{"compound": "Nd3AsSe2", "space_group": "Immm", "system": "gap: HSE06, wavelength: 193, period: 100, width: 30, height: 150", "method": "Meep, on r²SCAN+rVV10", "extinction ratio of the wire-grid polariser at a wavelength of 193 nm [dB]": 25.7, "transmittance of the wire-grid polariser at a wavelength of 193 nm [%]": 29}